DFT results

molybdenum disilicide (MoSi2), step along [1-10] on the (110) surface, C11b structure, unreconstructed, one layer high, from the vicinal (1 1 -1) surface with terraces 7.8 Å wide, lowest-energy edge termination in PBEsol at midway chemical potentials, whose least coordinated atom is Si with 5 neighbours, with 1 more Si atom per period than the crystal and its terraces would have by RPBE on rescaled PBEsol geometries (remark: the same calculation in r2SCAN+rVV10 missed its lab check; not converged with the slab's thickness or the k-mesh) → step formation energy per period at chemical potentials midway between the elemental limits 146 meV, ledge energy per unit length at the centre of the chemical potential window set by the pure elements 31.9 meV/Å, step formation energy per period in the Mo-rich limit (μ_Mo of pure Mo) 495 meV, step formation energy per period in the Si-rich limit (μ_Si of pure Si) -204 meV
amorphous indium gallium zinc oxide with an atomic ratio of In:Ga:Zn = 3:1:2, O atom (of a hydroxyl; neighbours In at 2.17 Å (which has 6 O), In at 2.27 Å (5 O); H at 0.966 Å; 0.97 Å from the defect) at an O vacancy holding two H (charge +2; as one H on metal and a hydroxyl; the missing O was bonded to 2 In and 1 Ga; nearest metals Ga at 1.8 Å, In at 2.2 Å, In at 2.4 Å, Ga at 3.4 Å and Zn at 3.5 Å) by LAK on r2SCAN geometries (remark: such values missed their lab check; a learned potential made the glass) → ¹⁷O quadrupolar coupling constant C_Q -6.90 MHz, η (EFG) 0.41
chlorinated monoclinic HfO2(-111), with 2.3 terminal Cl and 6.9 bridging Cl per nm², one impact of a neutral 25 eV Ar atom, incident along the normal, aimed at a point 0.1 Å from the highest Hf atom, on a line that passes 0.10 Å from Hf at the top and 1.27 Å from O 1.5 Å below the top, slab at 0 K by r2SCAN molecular dynamics (remark: not checked against measurements; one trajectory, not a mean) → number of substrate bonds left broken 0.00
SiBr2 on the Si-terminated C49-TiSi2(021) surface (a < c < b) by r2SCAN+rVV10//rev-vdW-DF2 (remark: the same calculation in rev-vdW-DF2 missed its lab check; some starts fell apart, so it may be short-lived) → adsorption energy E_ads (negative = bound) -2.56 eV, formation energy (gas-phase references: HBr, SiH4, H2) -2.50 eV